DFT results

Crystal	System	Theory	Work function [eV]
Fe₇Ni₃	(100) surface slab, approx. thickness: 13 Å, orientation: {110} (parent cubic basis), substitution: Ru for outermost Fe	BLYP	3.96